AMSET without the carriers' screening of phonons (r2SCAN's bands fitted to HSE06's, with spin-orbit coupling) run on Ir2Si3S3 (R-3), temperature: 900, bands: hse06, carriers: holes, doping: 19 finished: μh (AMSET, 900 K) = 56 cm² V⁻¹ s⁻¹, AMSET hole mobility along the second-best axis at 900 K = 53 cm² V⁻¹ s⁻¹, polar optical phonon (POP) fraction of intrinsic hole scattering at 900 K = 98 %, 1/τ_POP (holes, pure crystal, 900 K) = 76.9 per ps, μh (p = 10¹⁹ cm⁻³, 900 K, AMSET) = 47 cm² V⁻¹ s⁻¹, p-type conductivity at p = 10¹⁹ cm⁻³ and 900 K (AMSET) = 76 S/cm
AMSET without the carriers' screening of phonons (r2SCAN's bands fitted to HSE06's, with spin-orbit coupling) run on BiNaSeTe (R3m, #160), temperature: 900, bands: hse06, carriers: holes, doping: 19 finished: μh (AMSET, 900 K) = 2 cm² V⁻¹ s⁻¹, AMSET hole mobility along the second-best axis at 900 K = 3 cm² V⁻¹ s⁻¹, polar optical phonon (POP) fraction of intrinsic hole scattering at 900 K = 94 %, 1/τ_POP (holes, pure crystal, 900 K) = 522.8 per ps, μh (p = 10¹⁹ cm⁻³, 900 K, AMSET) = 2 cm² V⁻¹ s⁻¹, p-type conductivity at p = 10¹⁹ cm⁻³ and 900 K (AMSET) = 4 S/cm
AMSET without the carriers' screening of phonons (r2SCAN's bands fitted to HSE06's, with spin-orbit coupling) run on CuIr4Li3Si4Ti4 (P-43m, #215), temperature: 900, bands: hse06, carriers: holes, doping: 19 finished: μh (AMSET, 900 K) = 9 cm² V⁻¹ s⁻¹, AMSET hole mobility along the second-best axis at 900 K = 9 cm² V⁻¹ s⁻¹, polar optical phonon (POP) fraction of intrinsic hole scattering at 900 K = 99 %, 1/τ_POP (holes, pure crystal, 900 K) = 158.4 per ps, μh (p = 10¹⁹ cm⁻³, 900 K, AMSET) = 9 cm² V⁻¹ s⁻¹, p-type conductivity at p = 10¹⁹ cm⁻³ and 900 K (AMSET) = 14 S/cm
AMSET without the carriers' screening of phonons (r2SCAN's bands fitted to HSE06's, with spin-orbit coupling) run on cubic antiperovskite BiNSr3, temperature: 900, bands: hse06, carriers: holes, doping: 19 finished: μh (AMSET, 900 K) = 30 cm² V⁻¹ s⁻¹, AMSET hole mobility along the second-best axis at 900 K = 30 cm² V⁻¹ s⁻¹, polar optical phonon (POP) fraction of intrinsic hole scattering at 900 K = 98 %, 1/τ_POP (holes, pure crystal, 900 K) = 218.8 per ps, μh (p = 10¹⁹ cm⁻³, 900 K, AMSET) = 28 cm² V⁻¹ s⁻¹, p-type conductivity at p = 10¹⁹ cm⁻³ and 900 K (AMSET) = 45 S/cm
AMSET without the carriers' screening of phonons (r2SCAN's bands fitted to HSE06's, with spin-orbit coupling) run on CrI12Zr6 (R-3, #148), temperature: 900, bands: hse06, carriers: holes, doping: 19 finished: μh (AMSET, 900 K) = 0.0 cm² V⁻¹ s⁻¹, AMSET hole mobility along the second-best axis at 900 K = 0.0 cm² V⁻¹ s⁻¹, polar optical phonon (POP) fraction of intrinsic hole scattering at 900 K = 95 %, 1/τ_POP (holes, pure crystal, 900 K) = 747.3 per ps, μh (p = 10¹⁹ cm⁻³, 900 K, AMSET) = 0.0 cm² V⁻¹ s⁻¹, p-type conductivity at p = 10¹⁹ cm⁻³ and 900 K (AMSET) = 0.00 S/cm
AMSET without the carriers' screening of phonons (r2SCAN's bands fitted to HSE06's, with spin-orbit coupling) run on Au4Se4Si (I-42m, #121), temperature: 900, bands: hse06, carriers: holes, doping: 19 finished: μh (AMSET, 900 K) = 14 cm² V⁻¹ s⁻¹, AMSET hole mobility along the second-best axis at 900 K = 17 cm² V⁻¹ s⁻¹, polar optical phonon (POP) fraction of intrinsic hole scattering at 900 K = 79 %, 1/τ_POP (holes, pure crystal, 900 K) = 84.6 per ps, μh (p = 10¹⁹ cm⁻³, 900 K, AMSET) = 11 cm² V⁻¹ s⁻¹, p-type conductivity at p = 10¹⁹ cm⁻³ and 900 K (AMSET) = 18 S/cm
AMSET without the carriers' screening of phonons (r2SCAN's bands fitted to HSE06's, with spin-orbit coupling) run on AlBa3N3 (P2_1/c, #14), temperature: 900, bands: hse06, carriers: holes, doping: 19 finished: μh (AMSET, 900 K) = 1 cm² V⁻¹ s⁻¹, AMSET hole mobility along the second-best axis at 900 K = 1 cm² V⁻¹ s⁻¹, polar optical phonon (POP) fraction of intrinsic hole scattering at 900 K = 97 %, 1/τ_POP (holes, pure crystal, 900 K) = 713.3 per ps, μh (p = 10¹⁹ cm⁻³, 900 K, AMSET) = 1 cm² V⁻¹ s⁻¹, p-type conductivity at p = 10¹⁹ cm⁻³ and 900 K (AMSET) = 1 S/cm
AMSET without the carriers' screening of phonons (r2SCAN's bands fitted to HSE06's, with spin-orbit coupling) run on gamma′-GaSe (R-3m), temperature: 900, bands: hse06, carriers: holes, doping: 19 finished: μh (AMSET, 900 K) = 7 cm² V⁻¹ s⁻¹, AMSET hole mobility along the second-best axis at 900 K = 3 cm² V⁻¹ s⁻¹, polar optical phonon (POP) fraction of intrinsic hole scattering at 900 K = 86 %, 1/τ_POP (holes, pure crystal, 900 K) = 218.0 per ps, μh (p = 10¹⁹ cm⁻³, 900 K, AMSET) = 6 cm² V⁻¹ s⁻¹, p-type conductivity at p = 10¹⁹ cm⁻³ and 900 K (AMSET) = 10 S/cm